With DFT (r2SCAN), we obtain for Ta$_6$RhIr in #200 a density of states at the Fermi level with spin-orbit coupling of 0.34 per eV per atom and a cohesive energy with SOC of 7.56 eV/atom.
With DFT (r2SCAN), we obtain for Zr$_2$Al$_3$ in #83 a Zr-4d N(E$_F$) per eV per Zr atom of 0.85 and an Al-3p N(E$_F$) per eV per Al atom of 0.19.